rev-vdW-DF2 gives a 3-atom Mg cluster on monolayer 1T-PtSe2 (lowest form found, unreacted with the surface) (remark: the same calculation in r2SCAN+rVV10 missed its lab check; rests on an intact structure that is metastable against reacting with the surface) an average adatom–adatom binding energy per atom of the cluster, isolated-adatom reference (positive = attractive) of 0.05 eV, a dissociation energy for loss of one atom as an isolated adatom of 0.18 eV, a formation energy per atom with respect to bulk metal of 0.52 eV and a mean adsorption energy per atom relative to free atoms (positive = exothermic) of 0.85 eV.
PBEsol predicts that Bi_5 supported on CH$_{3}$-passivated Si(111), every top-layer Si atom capped by a single CH$_{3}$ (lowest-energy isomer identified, without surface reaction) (remark: the same calculation in r2SCAN+rVV10 missed its lab check) has an average adatom–adatom binding energy per atom of the cluster, isolated-adatom reference (positive = attractive) of 2.23 eV, a dissociation energy for loss of one atom as an isolated adatom of 1.64 eV, a mean adsorption energy per atom relative to free atoms (positive = exothermic) of 2.28 eV and an E_3 + E_2 − E$_{N}$ (adsorbed clusters, N the total number of atoms) of 2.60 eV.